DFT results

formula & symmetry & case & functional & remark & result \\
\hline
silver (Ag) & Fm$\bar{3}$m, #225 & under an applied pressure of 6 GPa & WC & - & density of states within about 0.2 eV of the Fermi level 0.255 states/eV per atom; mean Fermi velocity 14.42 10⁵ m/s \\
Co$_2$Pt$_2$PdNi & C2/m, #12 & under an applied pressure of 6 GPa & DFT-LDA & - & density of states within about 0.2 eV of the Fermi level 1.131 states/eV per atom; spin polarisation near the Fermi level -52.01 %; largest spin moment on one atom 1.840 μB \\
TiTa$_2$NbC$_4$ & Cmmm, #65 & -0.8% biaxial strain parallel to (001) & r²SCAN & - & density of states within about 0.2 eV of the Fermi level 0.307 states/eV per atom \\
Ti$_2$Ta$_2$Ru$_5$Ni & P4mm, #99 & - & DFT-LDA & - & density of states within about 0.2 eV of the Fermi level 0.750 states/eV per atom; largest spin moment on one atom 0.001 μB \\
rhombohedral nickel subsulfide & - & +2.4% biaxial strain parallel to (11$\bar{2}$0) & DFT-LDA & - & density of states within about 0.2 eV of the Fermi level 0.384 states/eV per atom; energy relative to the unstrained cell 11.00 meV/atom; mean in-plane stress, positive in tension 5.653 GPa \\
CuMgSe$_2$ & R3m, #160 & - & RPBE & - & density of states within about 0.2 eV of the Fermi level 0.724 states/eV per atom; mean Fermi velocity 3.006 10⁵ m/s \\
Fe$_2$CoPd & P4/mmm, #123 & - & GGA-PBE & - & density of states within about 0.2 eV of the Fermi level 0.690 states/eV per atom; mean Fermi velocity 3.477 10⁵ m/s; spin polarisation near the Fermi level -58.29 %; largest spin moment on one atom 2.887 μB \\
Ti$_3$Hf & P6$_3$/mmc, #194 & - & GGA-PBE & - & density of states within about 0.2 eV of the Fermi level 1.087 states/eV per atom \\
copper(II) sulfide (CuS) & - & sheet, fixed FeS cell & GGA-PBE & - & density of states within about 0.2 eV of the Fermi level 0.997 states/eV per atom \\
Co$_2$NiIn & I4/mmm, #139 & +2.4% biaxial strain parallel to (001) & rVV10 & - & density of states within about 0.2 eV of the Fermi level 1.341 states/eV per atom; mean Fermi velocity 2.164 10⁵ m/s; spin polarisation near the Fermi level -73.36 %; largest spin moment on one atom 1.351 μB; energy relative to the unstrained cell 6.205 meV/atom; mean in-plane stress, positive in tension 3.023 GPa \\
TaNbC2 & P3m1 & on the lattice of TaNbN2 & WC & - & density of states within about 0.2 eV of the Fermi level 0.650 states/eV per atom; mean Fermi velocity 3.946 10⁵ m/s \\
PrMnCo & Ima2, #46 & +2.4% biaxial strain parallel to (001) & GGA-PBE & doubtful & density of states within about 0.2 eV of the Fermi level 2.508 states/eV per atom \\